barium carbodiimide [No. 166] was studied in GW (G0W0@r2SCAN), where its calculated band gap equals 4.7 eV.